Calculated properties

crystal & symmetry & theory & E_form [eV per atom] \\
\hline
AgInGeS4 & I-4 & r²SCAN & -0.49 \\
Ti5BSb3 & P63/mcm & r²SCAN & -0.67 \\
BaPtO3 & P63/mmc & r²SCAN & -1.69 \\
RbSrAuTe & P4/mmm & r²SCAN & -1.07 \\
Ac2AgS & Cmcm & r2SCAN+rVV10 & -1.26 \\
Sc4Hf8Ta4C15 & R-3m & r²SCAN & -0.95 \\
CsTiNbVW8Si22N44 & Pm & r²SCAN & -1.14 \\
NdCoSi & P4/nmm & PBEsol & -0.73 \\
Cu3Ti4TaO12 & P63/mcm & r²SCAN & -2.61 \\
BeSnN2 & Pna21 & r²SCAN & -0.46 \\
KLaHf2S6 & Pmc21 & r2SCAN+rVV10 & -1.98 \\
Na2Mo3Se4 & P-1 & r²SCAN & -0.86 \\